MnPd5S (P4/mmm) was studied in r²SCAN+rVV10, where its electronic density of states near the Fermi level (within about 0.4 eV) equals 0.388 states/eV per atom, its spin polarisation in the vicinity of the Fermi level equals 11.82 % and its maximum local spin moment equals 4.389 μ_B.

Within r²SCAN+rVV10, a sulfur atom occupying a tellurium lattice site (S_Te) in W3TaSe7Te (P3m1) (1 of 4 replaced) is found to have an electronic density of states near the Fermi level (within about 0.4 eV) of 0.200 states/eV per atom.

A neutral native aluminum interstitial (Al_i) in Al2GaY8 (P-1) (33-atom host supercell) was studied in PBEsol, where its electronic density of states near the Fermi level (within about 0.4 eV) equals 1.013 states/eV per atom.

Within r2SCAN, a neutral vacancy on the hafnium sublattice (V_Hf) (site 3 of 3) in Pd4Hf3Mg (P4/mmm) (32-atom host supercell) is found to have an electronic density of states near the Fermi level (within about 0.4 eV) of 0.645 states/eV per atom.

Within N12, Al substituting for B in AlB2-type VB2 (P6/mmm) (1 in 16) is found to have an electronic density of states near the Fermi level (within about 0.4 eV) of 0.424 states/eV per atom.

Within PBEsol, a neutral vacancy on the oxygen sublattice (V_O) in AlLa2SrO (P4/mmm) (30-atom host supercell) is found to have an electronic density of states near the Fermi level (within about 0.4 eV) of 0.712 states/eV per atom.

A neutral vacancy on the gold sublattice (V_Au) in Au2CaSi2 (I4/mmm) (25-atom host supercell) was studied in HSE06, where its electronic density of states near the Fermi level (within about 0.4 eV) equals 0.261 states/eV per atom.

An yttrium atom occupying a lanthanum lattice site (Y_La) in rhombohedral NiLaO3 (1 of 8 replaced) was studied in r2SCAN, where its electronic density of states near the Fermi level (within about 0.4 eV) equals 0.116 states/eV per atom, its spin polarisation in the vicinity of the Fermi level equals 92.13 %, its total spin moment per cell equals 8 μ_B and its maximum local spin moment equals 1.029 μ_B.

Within PBEsol, Ti6GeSi2 (P31m) is found to have an electronic density of states near the Fermi level (within about 0.4 eV) of 0.718 states/eV per atom.

A neutral vacancy on the nitrogen sublattice (V_N) in Mo3TiZr2N6 (P312) (36-atom host supercell) was studied in PBEsol, where its electronic density of states near the Fermi level (within about 0.4 eV) equals 0.391 states/eV per atom.

A neutral Zr-on-Bi antisite in Hf3Zr3AlBi2 (P-62m) (27-atom cell) was studied in LAK, where its electronic density of states near the Fermi level (within about 0.4 eV) equals 0.559 states/eV per atom.

Ga19Al2Ir6Sc3 (C2) (near pair) was studied in PBEsol, where its electronic density of states near the Fermi level (within about 0.4 eV) equals 0.419 states/eV per atom.

HfSTe (P-3m1) was studied in r2SCAN (remark: doubtful), where its electronic density of states near the Fermi level (within about 0.4 eV) equals 0.234 states/eV per atom.

Within v2-sregTM, a neutral arsenic-on-aluminum antisite (As_Al) (site 4 of 4) in Al4N2PAs (R3m) (32-atom host supercell) is found to have an electronic density of states near the Fermi level (within about 0.4 eV) of 0.117 states/eV per atom.

Within vdW-DF-cx, In6AsSb5 (Amm2) is found to have an electronic density of states near the Fermi level (within about 0.4 eV) of 0.341 states/eV per atom.

SnTiZr2 (P4/mmm) was studied in r²SCAN+SOC, where its electronic density of states near the Fermi level (within about 0.4 eV) equals 1.198 states/eV per atom.